Calculated properties

Q: What does PBEsol give for the (010) surface of lautite (CuAsS) (d_slab = 7.5 Å)?
A: The computed electronic band gap is 0.00 eV.

Task: estimate the HSE06@PBE result for the (100) surface of tetragonal tin silicide (SnSi₂) (I-4m2) (hydrogen-terminated film, 8.3 Å thick).
Answer: computed electronic band gap 1.44 eV

Task: estimate the LDA result for a two-dimensional crystal of trigonal SiH (P-3m1) (2-layer-thick film).
Answer: computed electronic band gap 1.96 eV

Task: estimate the PBEsol result for orthorhombic zirconium tantalum molybdenum silicide (ZrTaMo₂Si₈) (C222).
Answer: computed electronic band gap 0.00 eV